Q: What does DFT-PBEsol give for the (110) surface of FeSi (space group Pm-3m) (17.4 Å film)?
A: The WF is 5.0 eV.

Q: What does vdW-DF3-opt2 give for a (100)-oriented surface of C4TaZr4 (space group I4/m, tetragonal) (14.5 Å film) (remark: doubtful: it includes the strain energy of another functional's geometry)?
A: The specific surface energy is 2.6 J/m².

Q: What does HISS give for AlMnS7Y3 (space group P63, hexagonal) (remark: not the ground state)?
A: The calculated maximum bandgap in the neighbourhood of the Fermi energy is 3.283 eV, the calculated occupied-unoccupied gap is 3.283 eV and the maximum local spin moment is 4.514 μB.

Q: What does DFT (r2SCAN) give for Au4Hf3 (space group I4/mmm, tetragonal) (remark: doubtful)?
A: The cell length c is 21.44 Å and the average nearest-neighbor distance ⟨dNN⟩ is 2.873 Å.

Q: What does MS-B86bl give for CuLaSrTe3 (space group Cmcm, orthorhombic)?
A: The calculated maximum bandgap in the neighbourhood of the Fermi energy is 0.985 eV and the calculated occupied-unoccupied gap is 0.985 eV.

Task: estimate the MS1 result for a (10-10)-oriented surface of In6Pd2Rh (space group P-3m1, trigonal) (7.8 Å film) (remark: doubtful).
Answer: electronic density of states near the Fermi level (within about 0.2 eV) 0.479 states/eV per atom

Task: estimate the DFT-PBEsol result for a (110)-oriented surface of chalcopyrite BCuSe2 (5.6 Å film).
Answer: electron affinity χ 4.8 eV

Q: What does hybrid DFT (HSE06) give for a (001)-oriented surface of GeMg2O8Si2 (space group C2/m, monoclinic) (7.6 Å film)?
A: The calculated band gap is 4.0 eV.

Task: estimate the r²SCAN+SOC result for a neutral H interstitial defect in Ru5Ta4Zn (space group P4/mmm, tetragonal) (40-atom cell, from the pure elements) (remark: doubtful: it includes the strain energy of another functional's geometry).
Answer: E_form 0.5 eV

Q: What does DFT (r2SCAN) give for HgSeTe2Zn2 (space group Pm, monoclinic)?
A: The unit-cell parameter a is 7.511 Å, the b-axis length is 4.330 Å and the cell length c is 10.60 Å.

Q: What does DFT (r2SCAN) give for Bi incorporated on the Cd sublattice in CdS4Yb2 (space group I41/amd, tetragonal) (1 in 4) (remark: doubtful)?
A: The electronic density of states near the Fermi level (within about 0.4 eV) is 3.327 states/eV per atom.

Q: What does DFT (r2SCAN) give for a neutral vacancy on the Y sublattice in CuGe4Pt3Y2 (space group P-4m2, tetragonal) (30-atom cell)?
A: The electronic density of states near the Fermi level (within about 0.4 eV) is 0.431 states/eV per atom.

Task: estimate the DFT (r2SCAN) result for ordered SrBiCuS2Te0.5Se0.5 (space group Amm2, orthorhombic).
Answer: harmonic mean of the directional hole effective masses 0.658 m0

Task: estimate the DFT (LDA) result for a (010)-oriented surface of HOSY (space group P21/m, monoclinic) (7.7 Å film) (remark: doubtful: it includes the strain energy of another functional's geometry).
Answer: specific surface energy 0.9 J/m²

Task: estimate the rev-vdW-DF2 result for Bi incorporated on the Zr sublattice in SZr (space group I41md, tetragonal) (1 in 18).
Answer: calculated occupied-unoccupied gap 0.000 eV

Q: What does DFT (r2SCAN) give for Ir11MnSn12 (space group P-31m, trigonal)?
A: The unit-cell parameter a is 6.972 Å and the cell length c is 11.18 Å.

Task: estimate the DFT-PBEsol result for Ag substituting for In in La2Fe2In (space group P4/mbm) (1 in 6).
Answer: electronic density of states near the Fermi level (within about 0.4 eV) 1.015 states/eV per atom, spin polarisation in the vicinity of the Fermi level -29.13 %, net spin magnetisation per cell 18.82 μB and maximum local spin moment 1.844 μB

Q: What does DFT-PBEsol give for a (100)-oriented surface of GaMg (space group Cmcm, orthorhombic) (9.8 Å film)?
A: The WF is 3.9 eV.

Q: What does DFT (r2SCAN) give for the (010) surface of InAl3Sb4 (space group Cm) (4.4 Å film)?
A: The calculated band gap is 1.6 eV.

Q: What does DFT (r2SCAN) give for a (010)-oriented surface of HgPb2S5Sn2 (space group Cm, monoclinic) (8.3 Å film)?
A: The specific surface energy is 0.2 J/m².

Q: What does optB88-vdW give for a sheet of Ag2HfCl6 (space group P-31m) (2 layers)?
A: The electron affinity χ is 4.5 eV.

Task: estimate the vdW-DF2 result for a neutral In vacancy (site 2 of 2) in Sc2In3GaN6 (space group C2/m) (36-atom cell) (remark: doubtful: the moment doesn't fit the electron count, so bands are partly filled on this k-mesh).
Answer: net spin magnetisation per cell 1.749 μB and maximum local spin moment 0.188 μB

Q: What does rVV10 give for a neutral Ni antisite on the U site in Al3Ni2U (space group Cmmm, orthorhombic) (36-atom cell, from the pure elements) (remark: doubtful: it includes the strain energy of another functional's geometry)?
A: The E_form is 2.8 eV.

Q: What does DFT-PBEsol give for a neutral Nb antisite on the Al site in AlMn5Nb4 (space group P4/mmm, tetragonal) (40-atom cell) (remark: doubtful)?
A: The spin polarisation in the vicinity of the Fermi level is -12.73 %, the net spin magnetisation per cell is 2.339 μB and the maximum local spin moment is 0.265 μB.